Calculated properties

compound; space group; theory; volume magnetization μ_0M [T]; degree of spin polarisation at the Fermi energy [%]
Sr10CuFe4O20; I4/m; r2SCAN+U; 0.38; 100